Computed values

YNiAl [P6̄2m, no. 189], (101̄0)-oriented surface, Y termination above Ni
functional: r²SCAN
E_vac − EF: 3.02 eV

Cu₂TiS₄ [Imma, no. 74], (011)-oriented surface, a half-occupied layer of Cu termination above Cu and S
functional: r²SCAN
E_vac − EF: 5.71 eV